Calculated properties

compound	symmetry	theory	result
CuBSSe	Cc	LDA	calculated E_gap 1.32 eV
lead silver aluminum selenide PbAg2AlSe4	I222	r2SCAN	V/N 24.4 Å³/atom
Ce-Ag-Au-Ga compound CeAgAuGa2	P4/nmm	PBEsol	volumetric mass density 9.814 g/cm^3; mean nearest-neighbour (NN) spacing 2.673 Å; a 4.374 Å; cell parameter along the c axis 10.34 Å; average distance from the Ce site to its 16 nearest neighbors 3.357 Å
Ti-Ni-Cu-Al compound TiNiCu4Al2	Pmmm	PBEsol	bulk modulus 150 GPa